Simulation summary

Compound & Symmetry & Functional & Formation energy [eV per atom] \\
\hline
CdHgZnSe3 & Cm & PET-OMAD-S (machine-learned potential) & -0.5 \\